## Al at the Σ5 (310)[001] symmetric tilt grain boundary in fcc Rh, most stable site, one solute atom per 0.91 nm²
r2SCAN meta-GGA results
d$_{min}$(Al-Rh) at the Al solute: 2.42 angstrom
Bader partial charge of the Al impurity atom: 2.11 e
Voronoi cell volume of the Al solute: 13.9 Å³